First-principles data

Compound  Symmetry  Case  measured  Method  Formation energy [eV per atom]
Ba2Bi2O5  P2_1/m  -  -  HSE06  -1.93
C5ScTaTi3  R3m  -  -  r2SCAN  -0.88
K2C2O5  Imm2  -  -  r2SCAN  -1.72
Cs7I8Tl  Fm-3m  NSP calculation  -  HSEsol  -1.55
MgZrF6  R-3  -  -  r2SCAN0  -4.09
V3O5 (trivanadium pentoxide)  P2/c  -  formation enthalpy -1933 kJ/mol (298 K)  r2SCAN+U  -2.52
Al2CaSr  Amm2  -  -  r2SCAN  -0.22
Fe4NdSb12  Im-3  -  -  r2SCAN  -0.11
anti-post-perovskite NPV3  -  -  -  PBE  -0.96
As2Au3K3  R-3m  -  -  r2SCAN  -0.58
BaNd2CuO5  P4/mbm  -  -  r2SCAN  -2.86
BaS2Zn  Pnma  -  -  PBE  -1.45
AgNTi3  Cmcm  -  -  r2SCAN  -0.84
MgO12Re2Sr4  R-3m  -  -  r2SCAN  -2.66
CuEu2GaSn2  P3m1  -  -  r2SCAN+rVV10  -0.60
LaSe2Tl  P-3m1  -  -  HSE06  -1.57
O2PbPd2  C2/c  NSP calculation  -  r2SCAN  -0.65
Au3LaPt2  P6/mmm  NSP calculation  -  r2SCAN  -0.63
LaLuO6Sc2  Pmc2_1  -  -  r2SCAN  -3.81
Hf4O13Ta2  P-1  -  -  HSE06  -3.36
BiBr6LiRb2  C2/m  -  -  r2SCAN+rVV10  -1.44
B4MoTh  Cmmm  -  -  r2SCAN  -0.60
Mg2Mn2O9Ta2  P-3c1  -  -  r2SCAN+U  -2.90
chalcopyrite AgS2Tl  -  -  -  r2SCAN+rVV10  -0.20